Formula, Functional, Remark, Calculated band gap [eV], measured
InSb, B3PW91, "doubtful: the run may have ended in a false, metastable or unconverged electronic or spin state", 0.0, "band gap = 0.18 eV (sphalerite, at Γ)"